trigonal bismuth chromium uranium oxide (BiCrUO6) (P-31c) / r2SCAN+U shifted to the HSE06 gap / long-wavelength refractive index: 2.29 / electronic dielectric constant: 5.26 / index of refraction at 589 nm: 2.39 / long-wavelength refractive-index anisotropy: 0.112 / birefringence at 589 nm: 0.121 / Abbe no.: 16
monoclinic barium nickel oxide (Ba2Ni3O8) (C2/m) / r2SCAN+U shifted to the HSE06 gap / long-wavelength refractive index: 2.52 / electronic dielectric constant: 6.33 / index of refraction at 589 nm: 2.81 / long-wavelength refractive-index anisotropy: 0.223 / birefringence at 589 nm: 0.304 / energy at which direct absorption first reaches 1 per micrometre: 2.50 eV
Ba3O2Cl2 (C2/m) / r2SCAN+rVV10 shifted to the HSE06 gap / long-wavelength refractive index: 1.73 / electronic dielectric constant: 2.99 / index of refraction at 589 nm: 1.76 / long-wavelength refractive-index anisotropy: 0.022 / birefringence at 589 nm: 0.024 / Abbe no.: 35
orthorhombic CoGeTe (Pbca) / r2SCAN shifted to the HSE06 gap / long-wavelength refractive index: 4.60 / electronic dielectric constant: 21.1 / index of refraction at 589 nm: 5.16 / long-wavelength refractive-index anisotropy: 0.314 / birefringence at 589 nm: 0.805 / energy at which direct absorption first reaches 1 per micrometre: 1.09 eV
rhombohedral sodium yttrium bismuth sulfide (Na4Y3BiS8) (R-3m) / r2SCAN shifted to the HSE06 gap with spin–orbit coupling / long-wavelength refractive index: 2.38 / electronic dielectric constant: 5.66 / index of refraction at 589 nm: 2.55 / long-wavelength refractive-index anisotropy: 0.158 / birefringence at 589 nm: 0.213 / Abbe no.: 9.5
hexagonal Nd3AgSiSe7 (P6_3) / r2SCAN+rVV10 shifted to the HSE06 gap / long-wavelength refractive index: 2.78 / electronic dielectric constant: 7.74 / index of refraction at 589 nm: 3.03 / long-wavelength refractive-index anisotropy: 0.062 / birefringence at 589 nm: 0.099 / energy at which direct absorption first reaches 1 per micrometre: 2.68 eV
orthorhombic lithium mercury iodide (LiHgI3) (Cmc2_1) / r2SCAN shifted to the HSE06 gap with spin–orbit coupling / long-wavelength refractive index: 2.23 / electronic dielectric constant: 4.95 / index of refraction at 589 nm: 2.42 / long-wavelength refractive-index anisotropy: 0.164 / birefringence at 589 nm: 0.210 / energy at which direct absorption first reaches 1 per micrometre: 2.45 eV
orthorhombic magnesium copper arsenide (MgCuAs) (Pnma) / r2SCAN shifted to the HSE06 gap / long-wavelength refractive index: 3.88 / electronic dielectric constant: 15.0 / index of refraction at 589 nm: 4.72 / long-wavelength refractive-index anisotropy: 0.177 / birefringence at 589 nm: 0.713 / energy at which direct absorption first reaches 1 per micrometre: 0.62 eV
trigonal Ho2O2Se (P-3m1) / r2SCAN shifted to the HSE06 gap / long-wavelength refractive index: 2.24 / electronic dielectric constant: 5.02 / index of refraction at 589 nm: 2.31 / long-wavelength refractive-index anisotropy: 0.036 / birefringence at 589 nm: 0.037 / Abbe no.: 25
BiTe2Br4 (P-1) / r2SCAN+rVV10 shifted to the HSE06 gap / long-wavelength refractive index: 2.71 / electronic dielectric constant: 7.34 / index of refraction at 589 nm: 2.42 / long-wavelength refractive-index anisotropy: 0.651 / birefringence at 589 nm: 0.362 / energy at which direct absorption first reaches 1 per micrometre: 1.43 eV
triclinic C14H9Cl2NO5 (P-1) / r2SCAN+rVV10 shifted to the HSE06 gap / long-wavelength refractive index: 1.81 / electronic dielectric constant: 3.27 / index of refraction at 589 nm: 1.88 / long-wavelength refractive-index anisotropy: 0.330 / birefringence at 589 nm: 0.406 / Abbe no.: 13
triclinic Na2NiZr(P2O7)2 (P1) / r2SCAN+U shifted to the HSE06 gap / long-wavelength refractive index: 1.66 / electronic dielectric constant: 2.76 / index of refraction at 589 nm: 1.68 / long-wavelength refractive-index anisotropy: 0.033 / birefringence at 589 nm: 0.036 / Abbe no.: 57
tetragonal terbium chromate(V) (TbCrO4) (I4_122) / r2SCAN+U shifted to the HSE06 gap / long-wavelength refractive index: 2.15 / electronic dielectric constant: 4.62 / index of refraction at 589 nm: 2.49 / long-wavelength refractive-index anisotropy: 0.179 / birefringence at 589 nm: 0.175 / energy at which direct absorption first reaches 1 per micrometre: 2.31 eV
NaLa2(CO3)3F (P-6m2) / r2SCAN shifted to the HSE06 gap / long-wavelength refractive index: 1.69 / electronic dielectric constant: 2.85 / index of refraction at 589 nm: 1.70 / long-wavelength refractive-index anisotropy: 0.155 / birefringence at 589 nm: 0.162 / Abbe no.: 64
orthorhombic lithium ruthenium chloride (Li3RuCl8) (C222) / r2SCAN shifted to the HSE06 gap / long-wavelength refractive index: 2.42 / electronic dielectric constant: 5.88 / index of refraction at 589 nm: 1.92 / long-wavelength refractive-index anisotropy: 0.491 / birefringence at 589 nm: 1.343 / energy at which direct absorption first reaches 1 per micrometre: 0.92 eV
C11H12F2N4O3 (P21) / r2SCAN+rVV10 shifted to the HSE06 gap / long-wavelength refractive index: 1.71 / electronic dielectric constant: 2.92 / index of refraction at 589 nm: 1.75 / long-wavelength refractive-index anisotropy: 0.224 / birefringence at 589 nm: 0.266 / Abbe no.: 23